First-principles data

Task: estimate the SevenNet-l3i5 (machine-learned potential) result for a Ni substitutional on Cu in AlIrCu (Pmmm, No. 47) (substituted fraction x = 1/8).
Answer: substitutional energy 0.2 eV

Task: estimate the rev-vdW-DF2 result for a two-dimensional crystal of α-GeSe (Pnma, No. 62) (2-layer-thick film) (remark: doubtful).
Answer: cleaving energy 0.5 J/m^2

Q: What does PET-OMat-S (machine-learned potential) give for GaHf2Si (Pmn21, No. 31) (remark: without LO-TO splitting)?
A: The ω_max(Γ) is 358 1/cm.

Q: What does LDA give for GaSc2PO7 (Cm, No. 8)?
A: The average distance between Ga and its 5 nearest neighbours is 1.934 Å and the average distance between Sc and its 5 nearest neighbours is 2.069 Å.

Q: What does r²SCAN give for Si3C2Sn (Cm, No. 8)?
A: The calculated bandgap is 0.0 eV.

Q: What does PBEsol0 give for Ti3HfO8 (P2/m, No. 10)?
A: The calculated largest energy gap near the Fermi level is 4.268 eV and the calculated E_LUMO − E_HOMO is 4.268 eV.

Q: What does rev-vdW-DF2 give for a two-dimensional crystal of CdCl2-type NiI2 (R-3m, No. 166) (3-layer-thick film) (remark: not the ground state)?
A: The E_vac − EF is 5.3 eV.

Q: What does PBE give for a P substitutional on C (site 3 of 5) in SnSi4C5 (P3m1, No. 156) (substituted fraction x = 1/15)?
A: The calculated largest energy gap near the Fermi level is 0.627 eV and the calculated E_LUMO − E_HOMO is 0.000 eV.

Task: estimate the LDA result for the (0001) surface of trigonal Te (P3221) (15.9 Å film).
Answer: γ_surf 0.6 J/m^2

Task: estimate the PBE0@PBE result for the (100) face of LiBaTeF (P4/nmm, No. 129) (6.7 Å thick film).
Answer: electron affinity 1.7 eV

Q: What does PBE0@PBE give for the (001) face of rock-salt AgCl (Fm-3m, No. 225) (21.8 Å thick film)?
A: The calculated bandgap is 3.2 eV.
Experiment gives bulk AgCl (Fm-3m) a band gap of 3.2 eV (298 K).

Q: What does r²SCAN give for the (110) surface of ZnTe (F-43m) (4.4 Å film)?
A: The γ_surf is 0.3 J/m^2.
Experiment gives it a surface energy of 0.56 J/m² ((110) face, fracture energy, fracture experiments).

Task: estimate the r²SCAN result for neutral antisite Zr on the Ga sublattice in GaZr2 (I4/mcm, No. 140) (cell size N_atoms = 24).
Answer: average nearest-neighbor outward relaxation at the defect site 0.058 Å and largest host-atom relaxation distance 0.065 Å

Q: What does revPBE give for the (10-10) face of PdTe2 (P-3m1, No. 164) (17.7 Å thick film)?
A: The DOS within ~0.2 eV of EF is 0.434 states/eV per atom.

Q: What does PW91 give for the (001) surface of SC16 GaAs (Pa-3) (10.6 Å film)?
A: The ionization potential (IP) is 4.8 eV.
In the lab, GaAs (F-43m) shows an ionisation energy of 5.68 eV ((001) face, 4x6 reconstruction, work function plus Fermi level position).

Task: estimate the PBE result for a Br substitutional on Se in a sheet of NbSSe (dopant: Br, 8.33%) (remark: doubtful).
Answer: E_vac − EF 5.9 eV

Task: estimate the LDA result for the (100) surface of Rb2PdTe2 (Immm) (8.0 Å film).
Answer: γ_surf 0.7 J/m^2

Q: What does PBE+D3 give for a Br substitutional on Se (site 1 of 3) in Se5S (C2, No. 5) (substituted fraction x = 1/30)?
A: The calculated E_LUMO − E_HOMO is 0.197 eV.

Q: What does PBEsol give for a film, in (001) orientation, of LiBr (t ≈ 14 Å, outermost Li atoms replaced with Cu)?
A: The mean nearest-neighbor separation is 2.572 Å, the thickness between the outermost atoms is 11.01 Å and the distance from a substituent to the closest unsubstituted atom of the slab is 2.444 Å.

Q: What does r²SCAN give for Bi2SSeTe (R3m, No. 160)?
A: The directional harmonic mean hole mass ⟨1/mh*⟩⁻¹ is 0.138 mₑ.

Q: What does LDA give for the (100) face of rutile VO2 (4.6 Å thick film) (remark: doubtful)?
A: The E_vac − EF is 5.7 eV.
In the lab, VO2 (P21/c) shows a work function of 4.81 eV.

Task: estimate the rev-vdW-DF2 result for a sheet of Sb4Se3Te3 (C2/m) (1 layer).
Answer: electron affinity 4.8 eV

Task: estimate the MACE-MPA-0 (machine-learned potential) result for a neutral La vacancy defect in MnLaSi (P4/nmm, No. 129) (24 atoms per supercell, pure elements as reference).
Answer: ΔEf 2.4 eV

Task: estimate the PBEsol result for the (0001) face of hexagonal close-packed Li (7.6 Å thick film).
Answer: DOS within ~0.2 eV of EF 0.531 states/eV per atom